Calculated properties

Within r²SCAN+U ΔSCF, TlLaP2S6 (space group P21/c) is found to have a Ce³⁺ Stokes shift of 0.48 eV. a (0001)-oriented ilmenite-type magnesium metastannate surface (space group R-3, rhombohedral) was studied in r²SCAN+rVV10, where its semilocal EA equals 2.68 eV and its E_vac − E_VBM (semilocal DFT) equals 6.22 eV. AuPb4Rb3 (space group Pmmn, orthorhombic) was studied in r2SCAN, where its mass density equals 6.41 g/cm^3, its energy relative to competing phases equals -35 meV atom⁻¹ and its energy of cohesion equals 2.48 eV atom⁻¹. Within r2SCAN, Ni13Pt2 (space group P-1, triclinic) is found to have a shear modulus μ of 84 GPa and an E-modulus of 222 GPa.